Computed values

N_i point defect near the SiO2-on-Si3N4 interface, 1.2 Å from interface 1 in a-SiO2, bonded to 1 N for q = +3 and to 3 Si for q = -3 by hybrid DFT (HSE06) (remark: one site in one model; the defect moves or rebonds away from this site; its depth differs with its charge; this method missed its lab check; includes rebonding) → vertical level above valence band of amorphous Si3N4 (charge +1 to 0) 2.04 eV, relaxation energy after the vertical transition (charge +1 to 0) 1.39 eV, vertical level above valence band of amorphous Si3N4 (charge 0 to +1) -0.25 eV, relaxation energy after the vertical transition (charge 0 to +1) 0.90 eV, mass-weighted displacement ΔQ between the charge states (+1/0) 2.0 amu^½ Å